Simulation summary

| Crystal | Space group | Method | States at the Fermi level [per eV per atom] |
|---|---|---|---|
| AuSr2Ba | R3m | r2SCAN meta-GGA | 0.12 |
| PdNi6V | P4/mmm | r2SCAN meta-GGA | 1.17 |
| Ni5SiP | P4/mmm | r2SCAN meta-GGA | 0.60 |
| NiCo | C2/m | r2SCAN meta-GGA | 0.80 |
| GaPdLaCa | F-43m | r2SCAN meta-GGA | 0.74 |
| lacunar spinel V4GaSe8 | F-43m | r2SCAN meta-GGA | 0.063 |
| Y3RhPt2Ga2Sn | Amm2 | r2SCAN meta-GGA | 0.66 |
| EuIn2 | P63/mmc | r2SCAN meta-GGA | 0.16 |